| crystal | space group | method | result |
|---|---|---|---|
| Tl3Zn2VF9 | P-3m1 | r²SCAN+U | EFG Vzz (Zn) 0.05 ×10²¹ V/m²; electric field gradient asymmetry η at the zinc nucleus 0.00; Zn quadrupolar coupling magnitude 0.149 MHz; Zn NQR frequency ν_NQR (highest line) 0.045 MHz; EFG Vzz (V) -0.026 ×10²¹ V/m²; electric field gradient asymmetry η at the vanadium nucleus 0.00 |
| SrPd4Zn2Al | R-3m | r²SCAN | EFG Vzz (Sr) -8.31 ×10²¹ V/m²; electric field gradient asymmetry η at the strontium nucleus 0.00; Sr quadrupolar coupling magnitude 61.3 MHz; Sr NQR frequency ν_NQR (highest line) 10.2 MHz; EFG Vzz (Zn) 4.13 ×10²¹ V/m²; electric field gradient asymmetry η at the zinc nucleus 0.00 |
| HfAgSi | P-6m2 | r²SCAN | EFG Vzz (Si) 2.98 ×10²¹ V/m²; electric field gradient asymmetry η at the silicon nucleus 0.00 |
| NaGa4 | I4/mmm | r²SCAN | EFG Vzz (Na) 0.24 ×10²¹ V/m²; electric field gradient asymmetry η at the sodium nucleus 0.00; Na quadrupolar coupling magnitude 0.604 MHz; Na NQR frequency ν_NQR (highest line) 0.302 MHz |
| Ca5Ag2Si2 | Cmce | r²SCAN | EFG Vzz (Ag) -3.51 ×10²¹ V/m²; electric field gradient asymmetry η at the silver nucleus 0.10; EFG Vzz (Si) 2.26 ×10²¹ V/m²; electric field gradient asymmetry η at the silicon nucleus 0.84 |
| Ba2YCoO5 | P21 | r²SCAN+U | EFG Vzz (Y) 8.30 ×10²¹ V/m²; electric field gradient asymmetry η at the yttrium nucleus 0.38; EFG Vzz (Co) 11.6 ×10²¹ V/m²; electric field gradient asymmetry η at the cobalt nucleus 0.84; Co quadrupolar coupling magnitude 118 MHz; Co NQR frequency ν_NQR (highest line) 23.4 MHz |
| Ti6Sn2N | P-3m1 | r²SCAN | EFG Vzz (N) -0.30 ×10²¹ V/m²; electric field gradient asymmetry η at the nitrogen nucleus 0.00; N quadrupolar coupling magnitude 0.147 MHz; N NQR frequency ν_NQR (highest line) 0.111 MHz |
| Cs2KMg2H7 | I4/mmm | r²SCAN | EFG Vzz (Cs) 3.66 ×10²¹ V/m²; electric field gradient asymmetry η at the cesium nucleus 0.00; Cs quadrupolar coupling magnitude 0.304 MHz; Cs NQR frequency ν_NQR (highest line) 0.065 MHz; EFG Vzz (K) -0.065 ×10²¹ V/m²; electric field gradient asymmetry η at the potassium nucleus 0.00 |
| CaMgPuN3 | P21/m | r²SCAN | EFG Vzz (Ca) -2.51 ×10²¹ V/m²; electric field gradient asymmetry η at the calcium nucleus 0.09; Ca quadrupolar coupling magnitude 2.48 MHz; Ca NQR frequency ν_NQR (highest line) 0.531 MHz; EFG Vzz (Mg) 0.32 ×10²¹ V/m²; electric field gradient asymmetry η at the magnesium nucleus 0.95 |
| Rb2CuHgBr6 | P21/c | r²SCAN+U+rVV10 | EFG Vzz (Rb) 1.79 ×10²¹ V/m²; electric field gradient asymmetry η at the rubidium nucleus 0.94; Rb quadrupolar coupling magnitude 5.77 MHz; Rb NQR frequency ν_NQR (highest line) 3.29 MHz; EFG Vzz (Cu) -7.98 ×10²¹ V/m²; electric field gradient asymmetry η at the copper nucleus 0.01 |
| CsAgF2 | Cmcm | r²SCAN | EFG Vzz (Cs) 3.02 ×10²¹ V/m²; electric field gradient asymmetry η at the cesium nucleus 0.25; Cs quadrupolar coupling magnitude 0.251 MHz; Cs NQR frequency ν_NQR (highest line) 0.053 MHz; EFG Vzz (Ag) 5.93 ×10²¹ V/m²; electric field gradient asymmetry η at the silver nucleus 0.69 |
| ordered SiTe0.5Se1.5 | Cm | r²SCAN+rVV10 | EFG Vzz (Si) -0.41 ×10²¹ V/m²; electric field gradient asymmetry η at the silicon nucleus 0.82; EFG Vzz (Te) -56.4 ×10²¹ V/m²; electric field gradient asymmetry η at the tellurium nucleus 0.41 |
| YBi2O4Te | P4/mmm | r²SCAN | EFG Vzz (Y) -2.65 ×10²¹ V/m²; electric field gradient asymmetry η at the yttrium nucleus 0.00; EFG Vzz (Bi) -25.7 ×10²¹ V/m²; electric field gradient asymmetry η at the bismuth nucleus 0.00; Bi quadrupolar coupling magnitude 262 MHz; Bi NQR frequency ν_NQR (highest line) 43.7 MHz |
| ZrCo4Ge6 | I-42m | r²SCAN | EFG Vzz (Zr) 8.64 ×10²¹ V/m²; electric field gradient asymmetry η at the zirconium nucleus 0.00; Zr quadrupolar coupling magnitude 36.8 MHz; Zr NQR frequency ν_NQR (highest line) 11.0 MHz; EFG Vzz (Co) -2.82 ×10²¹ V/m²; electric field gradient asymmetry η at the cobalt nucleus 0.15 |
| MgRuIr2Ga4 | R-3m | r²SCAN | EFG Vzz (Mg) 0.25 ×10²¹ V/m²; electric field gradient asymmetry η at the magnesium nucleus 0.00; Mg quadrupolar coupling magnitude 1.19 MHz; Mg NQR frequency ν_NQR (highest line) 0.357 MHz; EFG Vzz (Ru) -1.17 ×10²¹ V/m²; electric field gradient asymmetry η at the ruthenium nucleus 0.00 |
| Ca6Sn2ON | Fm-3m | r²SCAN | EFG Vzz (Ca) -5.94 ×10²¹ V/m²; electric field gradient asymmetry η at the calcium nucleus 0.00; Ca quadrupolar coupling magnitude 5.86 MHz; Ca NQR frequency ν_NQR (highest line) 1.25 MHz; EFG Vzz (Sn) 0.00 ×10²¹ V/m²; EFG Vzz (O) 0.00 ×10²¹ V/m² |
| CsAs4O6Br | P6/mmm | r²SCAN+rVV10 | EFG Vzz (Br) 0.65 ×10²¹ V/m²; electric field gradient asymmetry η at the bromine nucleus 0.00; Br quadrupolar coupling magnitude 4.85 MHz; Br NQR frequency ν_NQR (highest line) 2.43 MHz |
| Y2Fe15Al2 | R-3m | r²SCAN | EFG Vzz (Y) 4.38 ×10²¹ V/m²; electric field gradient asymmetry η at the yttrium nucleus 0.00; EFG Vzz (Al) 0.76 ×10²¹ V/m²; electric field gradient asymmetry η at the aluminum nucleus 0.00; Al quadrupolar coupling magnitude 2.70 MHz; Al NQR frequency ν_NQR (highest line) 0.809 MHz |
| ordered Sr0.5Ca0.5Ga2 | Imm2 | r²SCAN | EFG Vzz (Sr) 3.40 ×10²¹ V/m²; electric field gradient asymmetry η at the strontium nucleus 0.13; Sr quadrupolar coupling magnitude 25.1 MHz; Sr NQR frequency ν_NQR (highest line) 4.18 MHz; EFG Vzz (Ca) 0.80 ×10²¹ V/m²; electric field gradient asymmetry η at the calcium nucleus 0.15 |
| PaHSeBr | R3m | r²SCAN+rVV10 | EFG Vzz (Br) 1.74 ×10²¹ V/m²; electric field gradient asymmetry η at the bromine nucleus 0.00; Br quadrupolar coupling magnitude 13.0 MHz; Br NQR frequency ν_NQR (highest line) 6.48 MHz |
| KLaCdO3 | P21/m | r²SCAN | EFG Vzz (K) 1.83 ×10²¹ V/m²; electric field gradient asymmetry η at the potassium nucleus 0.98; K quadrupolar coupling magnitude 2.66 MHz; K NQR frequency ν_NQR (highest line) 1.53 MHz; EFG Vzz (La) 13.8 ×10²¹ V/m²; electric field gradient asymmetry η at the lanthanum nucleus 0.06 |
| Ac2Ni2Br | R-3m | r²SCAN+rVV10 | EFG Vzz (Br) 4.01 ×10²¹ V/m²; electric field gradient asymmetry η at the bromine nucleus 0.00; Br quadrupolar coupling magnitude 29.9 MHz; Br NQR frequency ν_NQR (highest line) 15.0 MHz |
| TlPrIn2I6 | R3 | r²SCAN+rVV10 | EFG Vzz (Tl) 5.89 ×10²¹ V/m²; electric field gradient asymmetry η at the thallium nucleus 0.00 |
| Gd4SiCl6 | Pbam | r²SCAN+rVV10 | EFG Vzz (Si) -0.75 ×10²¹ V/m²; electric field gradient asymmetry η at the silicon nucleus 0.74 |
| I-copper tungsten selenide | - | r²SCAN+rVV10 | EFG Vzz (Se) -7.59 ×10²¹ V/m²; electric field gradient asymmetry η at the selenium nucleus 0.87 |
| SrZn2InGe | I4mm | r²SCAN | EFG Vzz (Sr) 1.92 ×10²¹ V/m²; electric field gradient asymmetry η at the strontium nucleus 0.00; Sr quadrupolar coupling magnitude 14.2 MHz; Sr NQR frequency ν_NQR (highest line) 2.36 MHz; EFG Vzz (Zn) -3.24 ×10²¹ V/m²; electric field gradient asymmetry η at the zinc nucleus 0.31 |
| SrMg8Ag4 | I4/mmm | r²SCAN | EFG Vzz (Sr) 0.63 ×10²¹ V/m²; electric field gradient asymmetry η at the strontium nucleus 0.00; Sr quadrupolar coupling magnitude 4.67 MHz; Sr NQR frequency ν_NQR (highest line) 0.779 MHz; EFG Vzz (Ag) -3.93 ×10²¹ V/m²; electric field gradient asymmetry η at the silver nucleus 0.51 |
| Tl2Nb6VCl18 | R-3 | r²SCAN+U | EFG Vzz (V) -0.147 ×10²¹ V/m²; electric field gradient asymmetry η at the vanadium nucleus 0.00; V quadrupolar coupling magnitude 0.185 MHz; V NQR frequency ν_NQR (highest line) 0.040 MHz |
| C28H24Cd2N6O12 | P-1 | r²SCAN+rVV10 | EFG Vzz (Cd) -6.30 ×10²¹ V/m²; electric field gradient asymmetry η at the cadmium nucleus 0.34 |
| C28H22Cl2N4O8Re2 | P-1 | r²SCAN+rVV10 | EFG Vzz (Re) 10.2 ×10²¹ V/m²; electric field gradient asymmetry η at the rhenium nucleus 0.95; Re quadrupolar coupling magnitude 477 MHz; Re NQR frequency ν_NQR (highest line) 127 MHz; EFG Vzz (Cl) 13.6 ×10²¹ V/m²; electric field gradient asymmetry η at the chlorine nucleus 0.06 |
| Na2AgNpSe4 | P2/m | r²SCAN | EFG Vzz (Ag) 2.33 ×10²¹ V/m²; electric field gradient asymmetry η at the silver nucleus 0.13 |
| TlAlW2O8 | P-3m1 | r²SCAN | EFG Vzz (W) 4.98 ×10²¹ V/m²; electric field gradient asymmetry η at the tungsten nucleus 0.00 |